compound & case & theory & remark & isotropic ²⁷Al HFCC [MHz] & b(²⁷Al) = (A_∥ − A_iso)/2 [MHz] \\
\hline
wurtzite aluminum nitride & Mo dopant on an Al site, charge -1, spin 2, about C1 symmetry, nucleus: Al with 4 N at 1.82 to 1.91 Å, 3.21 Å from the atom with the most spin & r2SCAN on HSE06 geometries & the isotropic part lacks core polarization & 7.09 & -0.46 \\